rev-vdW-DF2 on r2SCAN+rVV10 geometries gives the reaction Si-Si + HF → Si-F + H-Si of one molecule with one Si-Si bond in Si52N56H16 supercell representing Si-rich amorphous SiN:H with 13 at% H (at one 2.34 Å bond picked as typical, with the attacked Si bonded to 3 N and 1 Si, and the leaving Si to 3 N and 1 Si at angles of 94°, 101° and 129° to the bond) (remark: not checked against measurements; the glass is a bond-switching model) a ΔE(free molecule + empty glass → pre-reaction complex) of -0.26 eV.
optB88-vdW//rev-vdW-DF2 predicts that cyclic surface species [C(CH(CH2)(CH3))CHCC(CH3)(O)CHCH] on Ru(10-15) (remark: the same calculation in rev-vdW-DF2 missed its lab check) has a formation energy referenced to gas-phase CH4, H2O and H2 of 7.18 eV.